Calculated properties

Crystal, Space group, Case, Method, Volume per atom [A^3/atom]
In4P2AsSb, P3m1, at 4 GPa, vdW-DF2, 29.6
Fr2NbSeICl4, #107, -, PET-MAD-S 1.6 (machine-learned potential), 34.1